{"formula": "monoclinic calcium magnesium zinc arsenide (CaMgZn4As4)", "sg": "P2/m", "case": "Na substituting for Ca, 1 in 4", "xc": "DFT-PBEsol", "substitution energy [eV]": 1.72}
{"formula": "orthorhombic ordered WGe0.25Si1.75", "sg": "Amm2", "case": "Ni substituting for Si (site 1 of 5), 1 in 21", "xc": "DFT (r2SCAN)", "substitution energy [eV]": 1.31}
{"formula": "orthorhombic GeSi2N4", "sg": "Imma", "case": "S substituting for N (next to 1 Ge and 3 Si), 1 in 16", "xc": "PBE+D3", "remark": "doubtful: it includes the strain energy of another functional's geometry", "substitution energy [eV]": 3.35}
{"formula": "trigonal Ge3As4", "sg": "P31c", "case": "O substituting for As (site 2 of 4), 1 in 16", "xc": "DFT-PBEsol", "substitution energy [eV]": -1.28}
{"formula": "cubic ordered BaZr0.5Ti0.5O3", "sg": "Fm-3m", "case": "Fe substituting for Ti, 1 in 4", "xc": "DFT-PBEsol", "substitution energy [eV]": 6.51}
{"formula": "HfZrTiN3", "sg": "P3m1", "case": "B substituting for N (next to 3 Hf and 3 Zr), 1 in 12", "xc": "DFT-PBEsol", "remark": "doubtful: it includes the strain energy of another functional's geometry", "substitution energy [eV]": 2.95}
{"formula": "tetragonal ordered Ga0.5Al0.5P", "sg": "P-4m2", "case": "Si substituting for Ga, 1 in 8", "xc": "DFT-PBEsol", "remark": "doubtful", "substitution energy [eV]": 1.25}
{"formula": "trigonal ordered In0.5Ga0.5N", "sg": "P3m1", "case": "C substituting for N (site 2 of 6), 1 in 18", "xc": "DFT-PBE", "substitution energy [eV]": 3.04}
{"formula": "trigonal WNb2 intermetallic", "sg": "P-3m1", "case": "Mn substituting for W, under +1% of biaxial strain in the (0001) plane ({111} on the underlying cubic axes), 1 in 9", "xc": "r2SCAN+rVV10", "substitution energy [eV]": 0.73}
{"formula": "Ba2ZrSnO6", "sg": "P4/mmm", "case": "Nb substituting for Zr, 1 in 4", "xc": "vdW-DF-cx", "remark": "doubtful: it includes the strain energy of another functional's geometry", "substitution energy [eV]": 2.22}
{"formula": "hexagonal tantalum tungsten nitride (TaWN2)", "sg": "P-6m2", "case": "P substituting for N, 1 in 18", "xc": "DFT-PBEsol", "substitution energy [eV]": 2.11}
{"formula": "wurtzite indium monophosphide", "case": "Cd substituting for In, 1 in 18", "xc": "PBE+D3(BJ)", "remark": "doubtful: it includes the strain energy of another functional's geometry", "substitution energy [eV]": 0.93}